Simulation summary

Crystal, Method, Remark, Result
cubic Fe(100)/tetragonal Hf2Si(001), r²SCAN+rVV10, -, ideal work of separation 4.56 J m⁻²; shortest interatomic distance across the interface 2.38 Å; ΔΦ (Fe relative to Hf2Si) -0.63 eV
R-3m Cs2O(0001) on Pm-3m LaAlO3(110), r²SCAN+rVV10 with HSE06 band edges, -, valence band offset (Cs2O relative to LaAlO3) 4.06 eV; conduction band offset (Cs2O relative to LaAlO3) 1.46 eV
Cu3Au(111) on Mo-ended MoB2(0001) (rhombohedral MoB2 structure), r²SCAN+rVV10, -, ideal work of separation 3.71 J m⁻²; metal–substrate work of adhesion Wa (not exceeding 2σ_metal) 3.26 J m⁻²; wetting angle θ 0 degrees; metal–substrate distance 2.14 Å
fcc Rh(100)/sillenite Bi12GeO20(100), r²SCAN+rVV10, this method failed a lab check: work of separation, ideal work of separation 1.69 J m⁻²
Ta2Se contact on GaN(10-10), r²SCAN, -, interface energy per unit area 0.62 J m⁻²
monoclinic Pt5Se4(001)/orthorhombic Ag2BaSnS4(001) stack, r²SCAN+rVV10 with HSE06 band edges, this method failed a lab check: a barrier's change between two metals on one substrate, n-type Schottky barrier height 0.89 eV; p-type Schottky barrier height 0.43 eV
Zn0.625Cd0.375Te/Hg0.125Mg0.875Se0.4375Te0.5625 on GaSb(001), HSE06 with spin–orbit coupling, -, conduction band offset (Hg0.125Mg0.875Se0.4375Te0.5625 relative to Zn0.625Cd0.375Te) -0.075 eV; valence band offset (Zn0.625Cd0.375Te relative to Hg0.125Mg0.875Se0.4375Te0.5625) 0.748 eV; calculated band gap Eg of Zn0.625Cd0.375Te 1.615 eV; calculated band gap Eg of Hg0.125Mg0.875Se0.4375Te0.5625 2.288 eV
a-SiO2/largely crystalline HfO2 stack with a dipole layer of 75% Ba/25% Rb oxide, r²SCAN, a learned potential made the glass, threshold-voltage change (ΔVTH) -1.419 V; thickness added by the inserted layer 3.075 Å; relative energy per cation (crystalline oxide = 0) -1.542 eV